Computed values

FeN$_3$Sm$_2$ (#71) | r2SCAN | m$_e$* along a 0.24 m0 | m$_e$* along c 0.51 m0 | electron effective mass along [010] 1.2 m0